Computed values

Task: estimate the DFT-PBEsol result for a neutral platinum-site vacancy in Pd4PtNb (Cmmm) (36 atoms per supercell).
Answer: mean density of states in a window of roughly ±0.4 eV centred on EF 0.679 states/eV per atom

Q: What does mBEEF give for zirconium on the molybdenum site in AlB2-type molybdenum diboride (doped with 25% zirconium)?
A: The mean density of states in a window of roughly ±0.4 eV centred on EF is 0.383 states/eV per atom.

Q: What does DFT-PBEsol give for a neutral copper-site vacancy (site 1 of 5) in InZnCu14 (P4/mmm) (32 atoms per supercell)?
A: The mean density of states in a window of roughly ±0.4 eV centred on EF is 0.308 states/eV per atom.

Task: estimate the HSE06+D3(BJ) result for Nb3PtS8 (P-3m1).
Answer: mean density of states in a window of roughly ±0.4 eV centred on EF 0.386 states/eV per atom, polycrystalline shear modulus in the Voigt-Reuss-Hill approximation 32.43 GPa, Hill Young's modulus EH 80.81 GPa, C11 141.6 GPa, C12 38.29 GPa and C13 26.84 GPa